{"compound": "Ru₂GeSi", "space_group": "P2₁, #4", "method": "LAK", "remark": "doubtful: it includes the strain energy of another functional's geometry", "formation energy per atom [eV per atom]": -0.43}